We ran r2SCAN meta-GGA on PbS₂Se₂W (Cm, #8) (remark: doubtful: it includes the strain energy of another functional's geometry) and found that its formation energy is -0.36 eV per atom.
We ran DFT-LDA on AsGa₃NP (P3m1, #156) and found that its formation energy is -0.20 eV per atom.
We ran DFT (PBEsol) on TaNb3As2Sb2 (Pmm2) and found that its formation energy is -0.40 eV per atom.
We ran PBE+D3(BJ) on the copper mercury chloride CuHgCl₄ (P-4m2, #115) and found that its formation energy is -0.58 eV per atom.
When Ti2TaVSi4 (Pmmm) is calculated with PET-OMAD-S (machine-learned potential), the formation energy is -0.47 eV per atom.
When NbWAl₁₀ intermetallic (R-3, #148) is calculated with PET-OMAD-S (machine-learned potential), the formation energy is -0.20 eV per atom.
We ran DFT (PBE) on BaSrTi2O6 (P4/mmm) (remark: doubtful: it includes the strain energy of another functional's geometry) and found that its formation energy is -3.08 eV per atom.
When KAlH4 (I-4m2) is calculated with DFT (PBE), the formation energy is -0.14 eV per atom. As measured, KAlH4 (Pnma) has a formation enthalpy of -183.7 kJ/mol, or -0.3173 eV/atom (single crystal, 298 K).
We ran AM05 on TiTaNb2N4 (R-3m) (remark: doubtful: it includes the strain energy of another functional's geometry) and found that its formation energy is -1.26 eV per atom.
We ran DFT-LDA on O₆Si₂Sn (C222, #21) and found that its formation energy is -2.45 eV per atom.
When TiNbMo2 (Fm-3m) is calculated with DFT (PBEsol), the formation energy is -0.10 eV per atom.
We ran r2SCAN meta-GGA on P₂PbSi (P3m1, #156) (remark: doubtful: it includes the strain energy of another functional's geometry) and found that its formation energy is -0.01 eV per atom.
We ran r2SCAN meta-GGA on the tantalum vanadium selenide TaVSe₅ (Pm, #6) (remark: doubtful: it includes the strain energy of another functional's geometry) and found that its formation energy is -0.40 eV per atom.
When gold dioxide (Fmmm, #69) (initial space group Fmmm, variant 1) is calculated with DFT-LDA (remark: doubtful: it includes the strain energy of another functional's geometry), the formation energy is 0.24 eV per atom.
We ran r2SCAN meta-GGA on Al₂Ga₂PSb₃ (Pm, #6) (remark: doubtful: it includes the strain energy of another functional's geometry) and found that its formation energy is -0.26 eV per atom.
When Al₄SSe₃ (P3m1, #156) is calculated with PBE+D3(BJ), the formation energy is -0.71 eV per atom.